According to DFT (r2SCAN), the (10-10) surface plane of trigonal Zr3C2N (P-3m1) (11.4 Å thick film) has a surface energy of 3.8 J/m2.
At the r²SCAN+D3(BJ) level, Hf substituting for Sr (7-fold site) in SrCu (Pnma) (1 in 16) shows a substitution energy E_sub of 1.4 eV.